Relaxed structures from a DFT study of one Zr atom on free-standing monolayer 1T-HfS2 with one S vacancy in the upper face

They can include metastable forms and reference structures, such as a clean host or a free molecule. Learned potentials proposed many of the starting structures, and made any amorphous part.

A slab (Hf16S31Zr, net moment 2 μB), relaxed in r2SCAN+rVV10:
48
Lattice="14.5334 0 0 -7.2667 12.5863 0 0 0 17" pbc="T T F"
S -5.379 11.478 6.56
S -0.071 2.105 6.863
S 3.746 2.13 6.942
S 7.281 8.255 6.943
S 5.395 11.57 6.868
S 10.785 2.147 6.985
S -1.872 5.23 7.044
S 1.827 5.229 7.017
S -3.647 8.321 6.98
S 0.001 8.374 7.038
S 3.639 8.368 7.018
S -1.774 11.56 6.982
S 1.789 11.568 7.046
S 7.265 2.116 7.089
S 5.449 5.229 7.082
S 9.053 5.211 7.089
Hf 1.804 0.956 8.034
Hf 7.332 10.525 8.042
Hf 12.573 1.115 8.209
Hf -3.71 10.519 8.243
Hf 0.005 4.183 8.412
Hf 3.636 10.466 8.415
Hf 5.404 1.037 8.458
Hf 9.008 1.032 8.535
Hf 3.619 4.157 8.484
Hf 10.864 4.246 8.536
Hf 1.825 7.323 8.479
Hf -1.833 7.362 8.454
Hf 5.466 7.353 8.484
Hf 9.057 7.363 8.456
Hf -0.037 10.47 8.455
Hf 7.238 4.196 8.568
S 3.507 0.003 9.826
S 11.007 0.011 9.832
S 1.74 2.94 9.758
S 12.748 3.026 9.83
S -1.925 9.487 9.837
S 9.009 9.517 9.828
S 5.576 9.584 9.763
S -3.633 6.314 9.933
S -0.009 6.254 9.877
S 3.628 6.279 9.912
S 1.832 9.443 9.879
S -0.033 12.552 9.934
S 5.396 3.113 9.958
S 9.079 3.133 9.977
S 7.256 6.332 9.959
Zr -6.034 11.853 10.44

A slab (Hf16S31Zr, net moment 2 μB), relaxed in r2SCAN+rVV10:
48
Lattice="14.5334 0 0 -7.2667 12.5863 0 0 0 17" pbc="T T F"
S 5.385 11.477 6.56
S 0.078 2.103 6.864
S 10.795 2.129 6.942
S 7.259 8.252 6.942
S -5.389 11.569 6.866
S 3.758 2.148 6.982
S -1.82 5.226 7.017
S 1.879 5.228 7.044
S 3.653 8.318 6.98
S -3.632 8.365 7.016
S 0.006 8.372 7.037
S -1.781 11.566 7.044
S 1.782 11.557 6.981
S 7.276 2.115 7.088
S 5.488 5.211 7.089
S 9.092 5.228 7.082
Hf 12.736 0.954 8.035
Hf 7.211 10.521 8.038
Hf 1.969 1.114 8.207
Hf 3.718 10.516 8.244
Hf 0.002 4.182 8.413
Hf -3.627 10.464 8.414
Hf 5.534 1.03 8.534
Hf 9.137 1.034 8.456
Hf 3.678 4.245 8.535
Hf 10.922 4.154 8.486
Hf -1.818 7.32 8.479
Hf 1.841 7.361 8.452
Hf 5.483 7.363 8.458
Hf 9.076 7.35 8.484
Hf 0.045 10.468 8.452
Hf 7.303 4.195 8.569
S 3.534 0.009 9.829
S 11.03 0.001 9.826
S 12.801 2.938 9.76
S 1.794 3.024 9.829
S 1.931 9.484 9.837
S 5.534 9.518 9.827
S 8.965 9.583 9.761
S -3.621 6.278 9.913
S 0.017 6.252 9.877
S 3.64 6.313 9.933
S -1.825 9.441 9.877
S 0.04 12.55 9.932
S 5.462 3.131 9.976
S 9.144 3.111 9.958
S 7.286 6.331 9.959
Zr 6.038 11.855 10.44

A slab (Hf16S31Zr, net moment 2 μB), relaxed in r2SCAN+rVV10:
48
Lattice="14.5334 0 0 -7.2667 12.5863 0 0 0 17" pbc="T T F"
S -0.002 2.199 6.56
S 3.73 2.188 6.941
S 10.799 2.188 6.941
S -5.47 11.483 6.866
S 5.465 11.483 6.866
S -1.872 5.279 6.98
S 1.868 5.279 6.98
S 7.264 8.272 6.981
S -3.661 8.361 7.044
S -0.002 8.41 7.036
S 3.657 8.361 7.044
S -1.815 11.563 7.017
S 1.81 11.563 7.017
S 7.264 2.112 7.081
S 5.477 5.242 7.087
S 9.052 5.242 7.087
Hf 1.742 1.096 8.035
Hf 12.787 1.096 8.035
Hf -0.003 4.121 8.246
Hf 7.264 10.336 8.206
Hf -3.63 10.508 8.415
Hf 3.625 10.508 8.415
Hf 5.419 1.066 8.485
Hf 9.109 1.066 8.485
Hf 3.61 4.171 8.456
Hf 10.919 4.171 8.457
Hf -1.796 7.326 8.451
Hf 1.792 7.326 8.451
Hf 5.408 7.291 8.533
Hf 9.121 7.291 8.533
Hf -0.002 10.516 8.479
Hf 7.264 4.179 8.569
S 3.428 0.046 9.76
S 11.1 0.046 9.76
S 1.77 3.049 9.826
S 12.759 3.048 9.826
S -0.002 6.187 9.838
S 5.524 9.534 9.829
S 9.004 9.534 9.829
S 7.264 0.011 9.913
S -3.602 6.292 9.932
S 3.598 6.292 9.932
S -1.844 9.46 9.877
S 1.839 9.46 9.877
S 5.405 3.126 9.958
S 9.123 3.126 9.958
S 7.264 6.306 9.975
Zr -0.002 1.447 10.44

A slab (Hf16S31Zr), relaxed in r2SCAN+rVV10:
48
Lattice="14.5334 0 0 -7.2667 12.5863 0 0 0 17" pbc="T T F"
S -5.366 11.489 6.575
S -0.085 2.145 6.854
S 3.717 2.148 6.899
S 7.264 8.293 6.899
S 5.366 11.587 6.854
S 10.81 2.15 6.988
S -1.878 5.253 7.033
S 1.809 5.253 7.009
S 5.436 5.253 7.05
S -3.645 8.363 6.97
S -0.017 8.401 7.028
S 3.622 8.394 7.009
S -1.798 11.561 6.97
S 1.779 11.586 7.034
S 7.264 2.13 7.062
S 9.054 5.231 7.061
Hf 1.776 0.985 8.023
Hf 7.301 10.555 8.023
Hf 12.609 1.111 8.249
Hf -3.732 10.545 8.303
Hf 5.394 1.055 8.414
Hf -0.012 4.209 8.406
Hf -1.856 7.386 8.442
Hf 9.05 7.387 8.413
Hf -0.058 10.5 8.442
Hf 3.616 10.492 8.407
Hf 9.016 1.055 8.514
Hf 3.61 4.177 8.454
Hf 7.231 4.216 8.528
Hf 10.861 4.251 8.514
Hf 1.805 7.349 8.469
Hf 5.454 7.371 8.455
S 10.984 0.026 9.837
S 3.511 0.06 9.81
S 1.735 2.957 9.75
S 12.736 3.061 9.837
S 8.97 9.516 9.81
S 5.573 9.605 9.751
S 7.214 0.002 9.911
S 5.388 3.141 9.916
S -0.024 6.279 9.867
S 3.616 6.303 9.886
S 7.24 6.35 9.916
S 10.872 6.337 9.91
S -1.928 9.504 9.851
S 1.817 9.467 9.867
S 9.064 3.158 9.953
Zr -6.065 11.893 10.425

A slab (Hf16S31Zr, net moment 2 μB), relaxed in r2SCAN+rVV10:
48
Lattice="14.5334 0 0 -7.2667 12.5863 0 0 0 17" pbc="T T F"
Zr 10.84 0.001 6.49
S 3.791 2.187 7.433
S 10.777 2.27 7.386
S 7.254 8.257 7.449
S 3.625 8.411 7.549
S 1.671 11.468 7.488
S 5.55 11.524 7.454
S -0.031 1.991 7.64
S 7.275 2.109 7.556
S 1.813 5.241 7.584
S -1.82 5.256 7.574
S 5.459 5.254 7.587
S 9.057 5.272 7.583
S -3.643 8.383 7.604
S -0.032 8.393 7.578
S -1.831 11.541 7.589
S -5.501 11.571 7.614
Hf 2.094 1.199 8.725
Hf 12.42 1.144 8.819
Hf 7.242 10.221 8.768
Hf 3.638 10.608 8.942
Hf 9.121 1.001 8.957
Hf -0.034 4.197 8.999
Hf 10.877 4.16 9.036
Hf 3.659 4.284 9.026
Hf -1.809 7.337 9.042
Hf 5.399 7.338 9.025
Hf 1.79 7.411 8.983
Hf -3.61 10.486 9.022
Hf 5.586 1.02 9.052
Hf 7.304 4.179 9.077
Hf 9.138 7.269 9.084
Hf 0.03 10.501 9.074
S 3.568 0.068 10.378
S 1.834 3.059 10.363
S 5.435 3.144 10.449
S 12.703 3.09 10.412
S 0.009 6.269 10.449
S 5.502 9.488 10.38
S 8.987 9.477 10.388
S 7.285 0.008 10.51
S 10.943 0.027 10.492
S 9.067 3.124 10.471
S 3.619 6.314 10.469
S 7.243 6.309 10.46
S 10.906 6.273 10.503
S -1.841 9.446 10.481
S 1.857 9.438 10.451

A slab (Hf16S31Zr, net moment 2 μB), relaxed in r2SCAN+rVV10:
48
Lattice="14.5334 0 0 -7.2667 12.5863 0 0 0 17" pbc="T T F"
Zr -0.002 4.17 6.468
S -0.002 1.936 7.452
S 3.751 2.206 7.464
S 10.778 2.206 7.464
S -1.884 5.303 7.548
S 1.88 5.304 7.547
S 7.265 8.211 7.469
S 7.265 2.127 7.575
S 5.459 5.24 7.607
S 9.07 5.24 7.607
S -3.642 8.379 7.597
S -0.002 8.376 7.587
S 3.638 8.379 7.597
S -5.523 11.582 7.606
S -1.817 11.557 7.551
S 1.812 11.557 7.551
S 5.519 11.582 7.606
Hf 2.079 1.185 8.796
Hf 12.45 1.185 8.797
Hf 7.264 10.185 8.754
Hf 5.516 1.042 9.041
Hf 9.012 1.042 9.041
Hf -3.627 10.483 8.988
Hf -0.002 10.487 8.991
Hf 3.623 10.483 8.989
Hf 3.683 4.217 9.1
Hf 7.264 4.189 9.095
Hf 10.846 4.217 9.101
Hf 5.4 7.279 9.074
Hf 9.129 7.279 9.074
Hf -1.789 7.39 9.077
Hf 1.785 7.39 9.077
Hf -0.002 4.191 9.2
S 3.577 0.044 10.4
S 10.952 0.044 10.401
S 5.53 9.492 10.406
S 8.999 9.492 10.406
S 1.853 3.021 10.456
S 12.676 3.021 10.456
S 5.444 3.124 10.527
S 9.085 3.124 10.527
S -3.624 6.299 10.504
S -0.002 6.339 10.532
S 3.62 6.299 10.504
S 7.265 6.299 10.51
S -1.832 9.482 10.484
S 1.827 9.482 10.484
S -0.002 12.565 10.477

A slab (Hf16S31Zr, net moment 2 μB), relaxed in r2SCAN+rVV10:
48
Lattice="14.5334 0 0 -7.2667 12.5863 0 0 0 17" pbc="T T F"
Zr -0.002 0.001 6.561
S 3.684 2.129 7.397
S 10.845 2.13 7.396
S -0.002 2.299 7.352
S 7.265 8.33 7.396
S -5.279 11.439 7.352
S 5.275 11.439 7.351
S 7.265 2.1 7.538
S 5.449 5.245 7.538
S 9.08 5.245 7.538
S -1.835 5.284 7.536
S 1.831 5.284 7.536
S -3.61 8.359 7.536
S 3.606 8.359 7.536
S -1.777 11.533 7.536
S 1.773 11.533 7.536
S -0.002 8.392 7.574
Hf 1.902 1.101 8.694
Hf 12.626 1.101 8.693
Hf 7.265 10.388 8.692
Hf 5.458 1.022 8.97
Hf 9.071 1.022 8.97
Hf -0.002 4.191 8.954
Hf 3.612 4.219 8.97
Hf 7.265 4.197 8.999
Hf 10.917 4.219 8.97
Hf -1.809 7.349 9.017
Hf 1.805 7.349 9.017
Hf 5.419 7.349 8.969
Hf 9.11 7.348 8.969
Hf -3.641 10.493 8.954
Hf -0.002 10.478 9.017
Hf 3.636 10.493 8.954
S 3.53 0.054 10.331
S 10.999 0.054 10.331
S 1.81 3.034 10.331
S 12.719 3.034 10.331
S 5.545 9.502 10.331
S 8.985 9.502 10.331
S 7.265 0.021 10.425
S 5.431 3.138 10.393
S 9.098 3.138 10.393
S -0.002 6.263 10.439
S 3.649 6.284 10.425
S 7.264 6.314 10.393
S 10.88 6.284 10.425
S -1.846 9.457 10.439
S 1.842 9.457 10.439

A slab (Hf16S31Zr), relaxed in r2SCAN+rVV10:
48
Lattice="14.5334 0 0 -7.2667 12.5863 0 0 0 17" pbc="T T F"
S 3.776 2.159 6.462
S 10.752 2.159 6.461
S -1.883 5.27 6.495
S 1.88 5.27 6.495
S 7.265 8.205 6.456
S -3.68 8.377 6.548
S 3.676 8.376 6.545
S -5.496 11.571 6.525
S 5.492 11.57 6.523
S -0.002 1.983 6.552
S 7.264 2.122 6.619
S 5.49 5.24 6.586
S 9.039 5.241 6.588
S -0.002 8.397 6.556
S -1.81 11.562 6.561
S 1.804 11.562 6.559
Hf 2.043 1.154 7.722
Hf 12.486 1.153 7.72
Hf 7.264 10.211 7.701
Hf -0.002 4.211 7.798
Hf -1.858 7.356 7.924
Hf 1.853 7.357 7.923
Hf 3.679 4.267 7.989
Hf 10.85 4.267 7.99
Hf -3.62 10.484 7.977
Hf -0.001 10.475 7.989
Hf 3.617 10.484 7.975
Hf 5.506 1.046 8.068
Hf 9.024 1.046 8.066
Hf 7.264 4.189 8.114
Hf 5.428 7.281 8.072
Hf 9.1 7.281 8.075
S 3.545 0.032 9.379
S 10.983 0.03 9.377
S 1.827 3.019 9.442
S 12.7 3.014 9.44
S -1.843 9.449 9.427
S 1.839 9.449 9.425
S 5.533 9.515 9.361
S 8.996 9.516 9.362
S 5.413 3.148 9.503
S 9.117 3.147 9.503
S -3.595 6.3 9.49
S 3.59 6.3 9.487
S 7.264 6.309 9.532
S 0.001 6.396 9.457
S -0.002 12.565 9.503
Zr -0.006 4.21 10.544

A slab (Hf16S31Zr), relaxed in r2SCAN+rVV10:
48
Lattice="14.5334 0 0 -7.2667 12.5863 0 0 0 17" pbc="T T F"
S 1.94 5.306 6.452
S -2.023 5.242 6.643
S -0.161 1.912 6.706
S 3.59 2.037 6.68
S 5.475 5.291 6.688
S -3.72 8.391 6.71
S -0.051 8.405 6.656
S -1.865 11.528 6.67
S 7.302 2.057 6.753
S 9.118 5.191 6.806
S 3.66 8.504 6.775
S -5.578 11.433 6.813
S 1.88 11.509 6.834
S 7.271 8.462 6.866
S 10.989 2.125 7.006
Hf 0 4.216 7.625
Hf 3.64 4.192 8.021
Hf -1.882 7.322 8.032
Hf 1.782 7.262 7.994
Hf 1.768 1.001 8.104
Hf -0.089 10.488 8.117
Hf 5.432 1.053 8.165
Hf 7.258 4.164 8.169
Hf 9.086 7.221 8.205
Hf 5.428 7.311 8.207
Hf -3.589 10.482 8.164
Hf 9.103 1.046 8.283
Hf 10.904 4.2 8.45
Hf 3.356 10.331 8.453
Hf 7.49 10.318 8.511
Hf 12.78 1.551 8.679
S -0.02 6.189 9.441
S 1.774 3.188 9.478
S 3.541 6.248 9.526
S 5.36 3.147 9.553
S -1.826 9.391 9.572
S 5.421 9.477 9.634
S -0.07 12.541 9.612
S 3.703 12.504 9.623
S -3.673 12.584 9.582
S 7.231 12.565 9.639
S 8.898 3.116 9.717
S 7.225 6.269 9.651
S -3.593 6.384 9.695
S 1.631 9.295 9.693
S -5.323 9.357 9.8
Zr -0.44 3.919 10.419
S 11.896 2.96 10.547

A slab (Hf16S31Zr, net moment 2 μB), relaxed in r2SCAN+rVV10:
48
Lattice="14.5334 0 0 -7.2667 12.5863 0 0 0 17" pbc="T T F"
S 2.227 5.462 6.478
S -2.188 5.291 6.607
S -0.037 8.442 6.732
S -3.833 8.454 6.832
S -1.905 11.566 6.887
S 7.241 2.036 7.005
S 9.016 5.183 6.964
S 3.719 8.558 7.009
S 3.419 2.011 7.149
S 5.382 5.198 7.059
S 7.206 8.49 7.137
S 1.915 11.512 7.073
S 11.06 1.962 7.235
Hf 0.091 4.632 7.229
S -5.634 11.555 7.264
S -0.048 2.213 7.712
Hf -1.936 7.413 8.033
Hf 1.838 7.317 8.15
Hf -0.091 10.457 8.273
Hf 10.846 4.222 8.434
Hf 9.052 7.245 8.401
Hf 5.399 7.279 8.444
Hf -3.615 10.48 8.385
Hf 5.42 1.042 8.461
Hf 9.01 1.023 8.484
Hf 3.395 4.169 8.497
Hf 7.188 4.17 8.457
Hf 3.327 10.292 8.745
Hf 1.9 0.957 8.828
Hf 7.46 10.281 8.852
Hf 12.551 1.288 9.075
S -0.098 6.147 9.306
S -3.542 6.328 9.728
S -1.815 9.296 9.689
S 3.476 6.314 9.824
S -0.062 12.503 9.844
S 5.418 3.128 9.86
S 9.016 3.144 9.869
Zr 0.142 3.764 9.898
S 7.233 6.267 9.888
S 1.563 9.254 9.915
S 5.365 9.436 9.938
S -3.496 12.414 10.014
S 3.513 12.456 10.032
S -5.302 9.282 10.06
S 7.137 12.469 10.074
S 2.318 2.855 10.487
S 12.293 3.149 10.522

A slab (Hf16S31Zr, net moment 2 μB), relaxed in r2SCAN+rVV10:
48
Lattice="14.5334 0 0 -7.2667 12.5863 0 0 0 17" pbc="T T F"
S 0.194 2.279 6.191
S 2.399 5.702 6.273
S 3.855 2.134 6.521
S -0.088 8.367 6.788
S -5.578 11.374 6.759
S -1.797 11.481 6.763
S 5.674 5.337 6.917
S -3.689 8.233 6.889
S 7.303 8.409 7.013
S 7.441 2.052 7.148
Hf 0.477 4.573 7.104
S 3.742 8.712 7.081
S -2.034 4.807 7.187
S 9.164 5.074 7.199
S 1.932 11.553 7.298
Hf 1.951 1.142 7.642
S 11.196 1.746 7.97
Hf 3.757 4.296 8.06
Hf 1.881 7.406 8.142
Hf -3.615 10.465 8.175
Hf 5.436 1.013 8.261
Hf -1.821 7.284 8.301
Hf -0.112 10.422 8.315
Zr -0.99 2.682 8.54
Hf 9.094 7.244 8.497
Hf 5.466 7.393 8.457
Hf 7.461 10.339 8.505
Hf 7.24 4.181 8.565
Hf 8.902 0.917 8.875
S 1.573 3.251 9.019
Hf 10.693 4.179 9.007
Hf 3.263 10.292 8.969
S 14.171 0.198 9.23
S 0.121 5.983 9.266
S 3.394 0.105 9.454
S 5.23 3.126 9.712
S 3.594 6.214 9.671
S -1.911 9.349 9.71
S -5.342 9.493 9.887
S 5.504 9.586 9.881
S -0.364 12.452 9.943
S 7.228 6.337 9.961
S -3.576 6.406 10.019
S 1.473 9.133 10.004
Hf 12.03 0.959 10.159
S 8.807 3.123 10.253
S 2.916 12.14 10.708
S 12.426 3.245 10.809

A slab (Hf16S31Zr), relaxed in r2SCAN+rVV10:
48
Lattice="14.5334 0 0 -7.2667 12.5863 0 0 0 17" pbc="T T F"
S 0.751 2.606 6.204
S -5.438 11.418 6.805
S 3.908 2.197 6.908
S 2.112 5.467 6.905
S -3.661 8.252 6.986
S 7.226 8.338 7.015
S -1.867 4.998 7.106
S 9.035 5.083 7.13
S -0.008 8.382 7.139
S -1.74 11.516 7.068
S 5.557 5.309 7.178
S 7.296 2.039 7.329
Zr 13.099 2.402 7.283
S 3.611 8.61 7.358
S 1.849 11.495 7.519
S 10.721 1.764 7.626
Hf 1.895 1.164 7.885
Hf 0.366 4.39 8.296
Hf -3.613 10.442 8.327
Hf -1.843 7.199 8.442
Hf 7.461 10.303 8.374
Hf 3.729 4.233 8.504
Hf 9.107 7.227 8.492
S 13.966 0.214 8.558
Hf 5.378 1.02 8.614
Hf 1.824 7.283 8.579
Hf 5.444 7.355 8.644
Hf 7.24 4.175 8.73
Hf 10.732 4.158 8.685
Hf -0.156 10.391 8.662
Hf 8.795 0.976 9.039
Hf 3.26 10.324 9.151
Hf 11.966 1.032 9.644
S 1.815 2.978 9.678
S -3.918 12.581 9.691
S -1.615 3.214 9.822
S -0.018 6.262 9.925
S -2 9.314 9.918
S -5.442 9.454 9.879
S 5.582 9.686 9.908
S 3.664 6.269 10.048
S 10.871 6.299 10.003
S 5.36 3.121 10.072
S 7.282 6.362 10.056
S -0.341 12.429 10.23
S 8.986 3.2 10.3
S 1.527 9.228 10.316
S 3.073 12.299 10.796

A slab (Hf16S31Zr), relaxed in r2SCAN+rVV10:
48
Lattice="14.5334 0 0 -7.2667 12.5863 0 0 0 17" pbc="T T F"
S 10.608 2.267 6.506
S 1.76 5.256 6.717
S 5.536 11.324 6.684
S 1.718 11.484 6.739
S 7.235 2.162 6.811
S -1.942 5.341 6.776
S 5.444 5.269 6.836
S 3.631 8.311 6.786
S -0.097 8.404 6.849
S 8.942 5.319 6.921
S 3.693 1.987 7.042
S 0.056 2.061 6.975
S 7.307 8.403 6.963
S -3.761 8.598 7.143
S -2.005 11.433 7.118
Hf 12.417 1.012 7.543
Hf -0.119 4.287 8.123
Hf 3.58 4.255 8.117
Hf 3.549 10.455 8.11
Hf 9.035 1.023 8.154
Hf 10.826 4.157 8.181
Hf 1.736 7.344 8.207
Hf 5.373 7.293 8.332
Hf -1.911 7.363 8.319
Hf -0.009 10.441 8.345
Hf 5.753 0.933 8.373
Hf 7.232 4.166 8.368
Hf 7.165 10.316 8.411
Hf 9.068 7.287 8.512
S -5.692 12.165 8.479
Hf -3.609 10.519 8.909
Hf 3.071 1.351 9.315
S 11.079 0.02 9.413
Zr 0.048 1.444 9.475
S 12.596 2.967 9.471
S 9.061 3.073 9.69
S -0.037 6.263 9.683
S 3.551 6.263 9.682
S 1.874 9.392 9.678
S 5.265 3.068 9.756
S 1.691 3.36 9.811
S 7.134 6.223 9.826
S 10.907 6.184 9.777
S 5.352 9.474 9.767
S 0.286 12.488 9.808
S -1.695 9.294 9.944
S 8.92 9.296 10.016
S -2.873 12.317 10.494

A slab (Hf16S31Zr), relaxed in r2SCAN+rVV10:
48
Lattice="14.5334 0 0 -7.2667 12.5863 0 0 0 17" pbc="T T F"
S 7.204 8.249 6.731
S 7.41 2.148 6.803
S 10.821 2.126 6.769
S 9.092 5.233 6.832
S 5.385 11.51 6.799
S -0.058 2.112 6.863
S 1.804 5.249 6.94
S 5.392 5.221 6.896
S -1.827 5.27 6.908
S -3.668 8.422 6.946
S -0.044 8.406 6.929
S 3.566 8.35 6.895
S 1.74 11.538 6.921
S -1.926 11.548 7.045
S -5.507 11.552 6.956
S 3.532 1.92 7.659
Hf 7.181 10.267 8.045
Hf 12.579 1.101 8.088
Hf 5.791 1.062 8.214
Hf -0.035 4.163 8.347
Hf 7.276 4.206 8.303
Hf 10.888 4.205 8.316
Hf 5.383 7.304 8.324
Hf 9.047 7.251 8.302
Hf 3.579 10.468 8.267
Hf 9.151 1.064 8.389
Hf 3.6 4.362 8.436
Hf -1.847 7.327 8.378
Hf 1.742 7.345 8.368
Hf -0.034 10.461 8.406
Hf -3.778 10.415 8.458
Zr 1.437 0.909 8.582
S 12.665 3.044 9.728
S 8.853 9.348 9.708
S 5.459 9.472 9.677
S 3.718 12.576 9.72
S 5.613 3.226 9.836
S 9.102 3.159 9.769
S -0.054 6.291 9.815
S 7.243 6.296 9.753
S 10.85 6.267 9.792
S -1.882 9.443 9.831
S 1.813 9.458 9.799
S 7.279 0.017 9.859
S 1.673 3.212 9.941
S 3.609 6.35 9.899
Hf 3.666 1.861 10.263
S -4.321 12.171 10.269

A slab (Hf16S31Zr), relaxed in r2SCAN+rVV10:
48
Lattice="14.5334 0 0 -7.2667 12.5863 0 0 0 17" pbc="T T F"
S 0.065 2.221 6.893
S 10.674 2.245 6.931
S 7.279 8.124 6.931
S -5.312 11.535 6.893
S 3.651 2.11 7.084
S 7.209 2.091 7.121
S 5.413 5.2 7.122
S 9.06 5.233 7.117
S -1.86 5.257 7.089
S 1.861 5.284 7.119
S -3.646 8.35 7.089
S 0.018 8.403 7.143
S 3.589 8.418 7.137
S 1.816 11.489 7.137
S -1.762 11.558 7.119
S 5.511 11.575 7.434
Hf 12.638 1.359 8.088
Hf 7.494 10.268 8.087
Hf 1.814 1.049 8.368
Hf 9.099 1.037 8.523
Hf 0.003 4.263 8.464
Hf -1.803 7.352 8.512
Hf 5.446 7.365 8.523
Hf -3.575 10.461 8.464
Hf 5.456 1.048 8.584
Hf 3.633 4.204 8.584
Hf 7.22 4.171 8.567
Hf 10.825 4.227 8.577
Hf 1.842 7.348 8.585
Hf 9.072 7.265 8.577
Hf 0.016 10.51 8.586
Hf 3.563 10.45 8.688
S 10.976 0.17 9.899
S 1.735 3.043 9.904
S 12.758 3.065 9.878
S 5.633 9.424 9.899
S 9.032 9.52 9.878
S -3.765 12.571 9.904
S 7.254 0.01 10.022
S 5.431 3.137 10.03
S 9.068 3.148 10
S -3.625 6.3 10.006
S -0.025 6.27 9.974
S 3.633 6.28 10.022
S 7.259 6.282 10
S -1.851 9.433 9.974
S 1.803 9.434 10.107
Zr 6.028 11.873 10.099

A slab (Hf16S31Zr, net moment 2 μB), relaxed in r2SCAN+rVV10:
48
Lattice="14.5334 0 0 -7.2667 12.5863 0 0 0 17" pbc="T T F"
Zr 12.697 3.099 6.461
S 0.088 1.973 7.422
S 10.77 1.973 7.418
S 1.797 5.178 7.424
S 9.06 5.179 7.422
S -1.838 5.34 7.363
S 3.62 2.019 7.51
S 7.237 2.019 7.508
S 5.428 5.211 7.509
S -3.665 8.365 7.492
S -0.01 8.365 7.493
S -1.837 11.491 7.5
S 3.611 8.448 7.604
S 7.247 8.448 7.603
S -5.54 11.417 7.606
S 1.866 11.416 7.605
Hf -0.082 4.15 8.847
Hf 10.939 4.148 8.845
Hf 3.583 4.108 8.939
Hf 7.276 4.108 8.937
Hf -1.838 7.24 8.936
Hf 1.727 7.188 8.895
Hf 9.131 7.188 8.894
Hf -3.591 10.435 8.944
Hf -0.083 10.436 8.944
Hf 1.78 1.016 8.997
Hf 5.431 1.022 8.993
Hf 9.083 1.018 8.994
Hf 12.694 1.356 9.016
Hf 5.429 7.254 8.961
Hf 3.356 10.288 9.266
Hf 7.502 10.288 9.266
S 3.739 12.53 10.292
S 7.119 12.53 10.291
S 1.777 3.128 10.377
S 5.43 3.113 10.379
S 9.08 3.129 10.376
S -0.015 6.235 10.374
S 3.588 6.236 10.358
S 7.27 6.236 10.357
S 10.873 6.235 10.372
S -1.837 9.372 10.397
S 5.429 9.424 10.396
S -3.659 12.53 10.403
S -0.014 12.531 10.402
S -1.839 3.223 10.494
S -5.321 9.287 10.539
S 1.646 9.288 10.539

A slab (Hf16S31Zr, net moment 2 μB), relaxed in r2SCAN+rVV10:
48
Lattice="14.5334 0 0 -7.2667 12.5863 0 0 0 17" pbc="T T F"
Zr 12.712 3.15 6.49
S 3.773 2.128 7.449
S 10.715 2.071 7.386
S 7.297 8.163 7.433
S 0.09 1.972 7.452
S 1.824 5.195 7.549
S -1.801 5.358 7.487
S 7.257 2.06 7.584
S 5.475 5.184 7.587
S 9.106 5.184 7.556
S 3.663 8.348 7.584
S -3.615 8.354 7.59
S 0.011 8.371 7.578
S -5.476 11.517 7.615
S -1.786 11.503 7.606
S 1.833 11.488 7.575
S 5.556 11.571 7.64
Hf 7.304 10.126 8.725
Hf 2.064 1.157 8.767
Hf 12.515 1.212 8.817
Hf -0.073 4.085 8.942
Hf 9.13 1.039 9.037
Hf 10.989 4.139 8.956
Hf 3.64 4.195 9.024
Hf 5.415 7.229 9.026
Hf 1.773 7.283 8.984
Hf -3.592 10.423 9.022
Hf 0.037 10.437 9.043
Hf 3.644 10.47 8.999
Hf 5.569 0.992 9.085
Hf 7.328 4.124 9.078
Hf 9.204 7.191 9.052
Hf -1.785 7.262 9.074
S 3.58 0.018 10.388
S 1.829 3.031 10.379
S 1.871 9.397 10.449
S 5.563 9.421 10.363
S 9.02 9.415 10.379
S 3.705 12.58 10.412
S 12.744 3.048 10.492
S 5.452 3.112 10.461
S 9.123 3.126 10.472
S 0.05 6.212 10.451
S 3.636 6.248 10.47
S 10.931 6.226 10.51
S 7.289 6.261 10.45
S -1.807 9.41 10.482
S 0.049 12.544 10.504

A slab (Hf16S31Zr, net moment 2 μB), relaxed in r2SCAN+rVV10:
48
Lattice="14.5334 0 0 -7.2667 12.5863 0 0 0 17" pbc="T T F"
Hf 10.917 0.017 6.711
S 0.185 2.255 7.029
S 5.691 11.459 7.122
S 3.798 2.186 7.179
S 7.284 2.177 7.232
S 10.971 2.355 7.165
S 3.712 8.301 7.157
S 7.366 8.313 7.248
S 1.654 11.427 7.214
S -1.762 5.335 7.321
S 1.925 5.296 7.266
S 5.542 5.257 7.306
S 0.016 8.409 7.336
S -5.359 11.546 7.267
S -1.775 11.548 7.342
S 9.162 5.31 7.36
S -3.575 8.412 7.364
Hf 2.006 1.17 8.451
Zr 12.994 1.268 8.497
Hf 7.374 10.342 8.55
Hf 3.697 10.246 8.625
Hf 8.963 1.202 8.719
Hf 0.103 4.304 8.681
Hf 1.858 7.352 8.725
Hf 5.505 1.063 8.758
Hf 3.726 4.248 8.755
Hf 11.01 4.25 8.796
Hf 7.338 4.278 8.789
Hf 5.519 7.316 8.757
Hf 9.196 7.333 8.84
Hf -1.755 7.387 8.812
Hf -3.574 10.527 8.783
Hf 0.029 10.486 8.823
S 11.027 0.017 9.486
S 3.587 0.109 10.123
S 1.867 3.105 10.068
S -1.642 3.167 10.143
S 5.561 9.491 10.112
S 7.305 0.066 10.218
S 5.505 3.181 10.181
S 9.141 3.181 10.205
S 0.101 6.305 10.206
S 3.69 6.316 10.191
S 7.314 6.33 10.25
S 1.922 9.438 10.184
S -5.461 9.526 10.19
S -3.551 6.318 10.289
S -1.792 9.477 10.261
